- trigonal GeSb₄STe₆ (P3̄m1, no. 164): LDA E_form -0.15 eV per atom
- tetragonal Cu₃Al (I4/mmm, no. 139): HSE06 E_form -0.19 eV per atom [measured: Cu3Al (phase not stated): formation enthalpy = -16.8 kcal/mol (298 K)]
- LaCoIn5 (P4/mmm): vdW-DF-C09 E_form -0.29 eV per atom
- tetragonal CaMg₃Rh₄N₄ (I4/mmm, no. 139): PBEsol E_form -0.41 eV per atom
- tetragonal SnGe₂SiSe₈ (P4̄, no. 81): PBEsol E_form -0.28 eV per atom
- triclinic Cs₂Hg₃Pb₂S₈ (P1̄, no. 2): PBEsol E_form -0.41 eV per atom
- monoclinic Bi₃SbO₂Se₄ (Cm, no. 8): r²SCAN E_form -0.66 eV per atom
- ScAgGa (P-6m2): PBEsol E_form -0.49 eV per atom